Computed values

According to r²SCAN, an interstitial Ru atom in rhombohedral TiBaO3 has a Bader charge of the Ru atom in charge state 0 of 0.49 e. At the r2SCAN+rVV10 level, Ru on Ge's site in cristobalite-like GeSe2 (I-42d) (remark: this charge state isn't settled) shows a Bader charge of the Ru atom in charge state -2 of 0.48 e. According to r2SCAN+rVV10, an interstitial Ru atom in zinc-blende GaSb (F-43m, no. 216) (remark: the guest may have taken a host atom's site) has a Bader charge of the Ru atom in charge state +2 of -0.35 e.